Calculated properties

A (100) slab of Mo$_3$CoNi$_2$Si$_3$ (Imm2) (film thickness 7.4 Å) was studied in r²SCAN+rVV10, where its work function equals 4.89 eV.
A (101) slab of ScTi$_2$Fe$_3$ (P4/mmm) (film thickness 11.2 Å) was studied in PBEsol, where its work function equals 3.66 eV.
The (110) surface of Co4Pt5Zn (P4/mmm) (7.6 Å film) was studied in r²SCAN+rVV10, where its work function equals 5.10 eV.
Within mBEEF, a P-on-Se substitution (site 4 of 4) in a sheet of Zr$_3$TaSe$_8$ (x_P = 4.17%) is found to have a work function of 5.32 eV.
A (100) slab of Mg$_2$LaPd$_2$ (I4/mmm) (film thickness 10.3 Å) was studied in r²SCAN, where its work function equals 3.48 eV.
A (110) slab of AgCu$_4$Zn$_5$ (P4/mmm) (film thickness 4.0 Å) was studied in SG4, where its work function equals 4.33 eV.
Within r²SCAN, a slab cut parallel to the (10$\bar{1}$0) plane of Hf$_2$ZnC (about 8 Å thick, orientation given in the ordered crystal's axes, with indium in place of the outermost zinc) is found to have a work function of 3.99 eV.
A slab cut parallel to the (010) plane of Ti$_2$GaGe$_3$ (with a thickness of about 11 Å, orientation given in the ordered crystal's own axes) was studied in SCAN+rVV10, where its work function equals 4.65 eV.
Within PBEsol, the (100) surface of Cs2NbCl4I2 (I4/mmm) (7.7 Å film) is found to have a work function of 4.32 eV.
Within PBEsol, a (110) slab of MgRuNiGa (F$\bar{4}$3m) (film thickness 8.4 Å) is found to have a work function of 4.21 eV.
Within PBEsol, a (100) film of TaCoNi2 (about 7 Å thick) is found to have a work function of 4.60 eV.
A slab cut parallel to the (11$\bar{2}$0) plane of Sc$_2$Ag$_2$C (about 10 Å thick, orientation given in the ordered crystal's axes, with hafnium in place of the outermost scandium) was studied in BEEF-vdW, where its work function equals 3.78 eV.
A (11$\bar{2}$0) slab of C40 TaSi$_2$ (film thickness 3.2 Å) was studied in PBEsol, where its work function equals 4.53 eV. In the lab, TaSi2 (P6222) shows a work function of 4.71 eV (298 K).
Within HISS, a nanosheet of Ti$_2$ZrMoTe$_8$ (P2/m) (1 monolayer) (remark: not the ground state; doubtful: this k-mesh is coarse for a metal) is found to have a work function of 5.20 eV.
Within HSE06, the (110) surface of RuFeRhGa (F-43m) (6.3 Å film) (remark: doubtful) is found to have a work function of 4.61 eV.
Within LDA, the (0001) surface of W3Mo2 (R-3m) (13.6 Å film) is found to have a work function of 4.47 eV.
The (11-20) surface of CoAg2Al2 (R3m) (7.0 Å film) was studied in r²SCAN, where its work function equals 4.34 eV.
The (11-20) surface of Ta2NbWC3 (R3m) (7.7 Å film) was studied in r²SCAN, where its work function equals 3.97 eV.
A (110) slab of V$_2$WFe (Fm$\bar{3}$m) (film thickness 8.3 Å) was studied in r²SCAN+rVV10 (remark: doubtful: a missing or small moment may come from starting with too little spin, or none), where its work function equals 4.88 eV.
The (110) surface of Hf2Nb2Zn (I4/mmm) (9.4 Å film) was studied in vdW-DF-C09, where its work function equals 4.00 eV.
Within PBEsol, a (010) slab of CaMg$_2$Rh (Pnma) (film thickness 7.8 Å) is found to have a work function of 3.25 eV.
Within r²SCAN, a slab cut parallel to the (010) plane of Sc$_7$Rh$_2$Se$_2$ (with a thickness of about 14 Å, orientation given in the ordered crystal's own axes) is found to have a work function of 3.79 eV.
A neutral Sb vacancy in a sheet of TiSbSe$_4$ (36-atom supercell) was studied in PBEsol, where its work function equals 5.61 eV.
Within optB86b-vdW, a (110) slab of MoRh$_4$ (I4/m) (film thickness 4.3 Å) is found to have a work function of 4.78 eV.
Within HSE06, a (100) slab of LaRu$_2$GeN (Cmcm) (film thickness 7.9 Å) is found to have a work function of 3.74 eV.
A (11$\bar{2}$0) slab of Au$_3$Ag$_2$In (P$\bar{6}$m2) (film thickness 5.9 Å) was studied in r²SCAN (remark: doubtful: the cells may differ in a second way, such as a distortion that only some of them made, so their differences needn't come from the stated change), where its work function equals 4.61 eV.
A (11$\bar{2}$0) slab of TaNb$_3$C$_2$N$_2$ (P$\bar{6}$m2) (film thickness 6.0 Å) was studied in r²SCAN, where its work function equals 4.02 eV.
As substituting for Se in a sheet of GeSSe (5.56% As) was studied in r²SCAN+D3(BJ) (remark: doubtful), where its work function equals 3.88 eV.
Within LDA, a (0001) slab of WPt$_3$ (P6$_3$/mmc) (film thickness 9.2 Å) is found to have a work function of 5.53 eV.
The (110) surface of Sr2Sn2Bi (Cmmm) (4.4 Å film) was studied in PBEsol, where its work function equals 3.41 eV.
Within PBEsol, a (11$\bar{2}$0) slab of CoNi$_2$InSb (P$\bar{6}$m2) (film thickness 6.2 Å) is found to have a work function of 4.56 eV.
A (100) slab of CaPd$_2$InGa (P4/nmm) (film thickness 6.5 Å) was studied in r²SCAN, where its work function equals 3.90 eV.